At the r2SCAN level, In4MgNi2Y (Amm2, No. 38) shows a Fermi-level density of states of 0.41 per eV per atom.